DFT results

| compound | symmetry | system | method | remark | result |
|---|---|---|---|---|---|
| Ti at the Σ3 (111)[11̄0] STGB in bcc Mo | - | Mo-site substitution, solute areal density 1.45 nm⁻² | LAK + Landauer transport | the same calculation in r2SCAN missed its lab check on pure metals' clean boundaries; the solute hardly binds there; the solute's site lies off the boundary plane; may not be converged | solute-induced increase in specific grain boundary resistance 0 fΩ m²; specific resistance 0.807 fΩ m²; electron reflection coefficient R (mean) 48.4 %; specific Landauer conductance (per unit area) 0.5996 ×10¹⁵ S/m² |
| gas-phase reaction TaCl5(AsH3) → TaCl5 + AsH3 | - | - | a collision-limit estimate on CCSD(T)//PBE0-D3(BJ) | not checked against measurements; at the collision or kT/h limit | upper-limit estimate of log10(k∞ / s⁻¹) at T = 300 °C 13.1 |
| gaseous MoCpF2 | - | name: (cyclopentadienyl)difluoromolybdenum | ωB97M-V//ωB97X-D3(BJ) | - | Mo(4d) character of the attached electron's orbital at the anion's equilibrium geometry 71 %; C(2p) character of the attached electron's orbital at the anion's equilibrium geometry 13 %; Mo(5s) character of the attached electron's orbital at the anion's equilibrium geometry 11 %; r_rms (added-electron orbital, anion at its optimized geometry) 1.6 angstrom |
| [MoOF₅]⁻(aq) | - | octahedral, spin multiplicity 1 | B3LYP-D4/C-PCM with no outer waters | - | highest normal-mode frequency (harmonic) 998 cm⁻¹ |
| ZnS | P63mc | inversion domain boundary of the type IDB* on (11-20), after sliding sideways from the ideal structure | DFT-r2SCAN | - | normal displacement across the fault (positive for expansion) 0.091 angstrom |
| polar o-phase of HfO₂ (Pca2₁) | - | film orientation (101), biaxial strain -2%, switching mode uniform, path with polar and spacer layers exchanged | DFT (LDA) | the same calculation in r2SCAN+rVV10 missed its lab check; real films switch at far lower fields | intrinsic switching field from the maximum slope of the energy path, forward 14.5 MV/cm; backward intrinsic coercive field (maximum-slope estimate from the switching path) 14.5 MV/cm |
| F-for-O substitution in amorphous In-Zn oxide with 5 In to every 1 Zn | - | site: O, original bonds: O–Zn 1.87 Å, O–Zn 1.91 Å, O–In 2.03 Å | HISS | a learned potential made the glass; not checked against measurements; one site in one model; includes a lasting rearrangement of the glass | E_CBM - E(+/−) -1.21 eV |
| a-InGaZnO (In:Ga:Zn = 3:1:2) | - | Zn atom (bonded to 4 O at 1.98 to 2.01 Å), sample 2, generated by quenching, no defect introduced | HSE06 on r2SCAN geometries | such values missed their lab check; a learned potential made the glass | electric quadrupole interaction constant C_Q(⁶⁷Zn) -16.3 MHz |
| reaction AlCl(OH)₂(g) + e⁻ → AlCl(OH)(g) + OH⁺(g) + 2e⁻ | - | - | r2SCAN-D4//ωB97X-D3(BJ) | not checked against measurements | thermochemical reaction threshold ΔE(0 K) 18.25 eV |
| T-phase (P42/nmc) Hf₀.₅Zr₀.₅O₂ (110) film with 6 layers of metal ions and vacuum on both sides | - | 3.6 × 3.6 × 5.2 Å cell setting, Hf/Zr ordered in alternate layers, 1 excess O bound as peroxide per 26 Å² of each surface | r2SCAN+rVV10 | not checked against measurements; it may have no barrier to the lower form; only metastable | expansion (+) or contraction (−) of the 1–2 cation layer spacing relative to bulk (numbering starts at the face with the higher vacuum level) 1.4 %; expansion (+) or contraction (−) of the 2–3 cation layer spacing relative to bulk (numbering starts at the face with the higher vacuum level) 1.3 %; expansion (+) or contraction (−) of the 3–4 cation layer spacing relative to bulk (numbering starts at the face with the higher vacuum level) 0.3 %; expansion (+) or contraction (−) of the 4–5 cation layer spacing relative to bulk (numbering starts at the face with the higher vacuum level) 1.5 %; expansion (+) or contraction (−) of the 5–6 cation layer spacing relative to bulk (numbering starts at the face with the higher vacuum level) 1.4 % |
| amorphous InGaZnO₄ | - | O atom (neighbours Ga at 1.87 Å (which has 4 O), Ga at 1.96 Å (5 O), Ga at 2.02 Å (6 O), In at 2.21 Å (6 O)), pristine, quenched model 4, 1 eV broadening, energies calibrated against the measured ZnO peak | r2SCAN with a full core hole | such values missed their lab check; a learned potential made the glass | X-ray absorption onset E_onset at the O K edge (0.25 Mb criterion) 532.75 eV; centre of gravity of the oxygen K-edge X-ray absorption spectrum over 528–548 eV 539.22 eV; O K-edge NEXAFS peak position (1st of 2) 535.4 eV; O K-edge absorption peak energy (2nd of 2 peaks) 540.6 eV |
| cleavage of a bond to H in SiH₂N(C(CH₃)(NCH₃))(CH₃)* forming SiHN(C(CH₃)(NCH₃))(CH₃)* and H* on cobalt (0001) | - | - | RPBE//rev-vdW-DF2 | not checked against measurements | reaction energy with each species adsorbed separately -0.13 eV |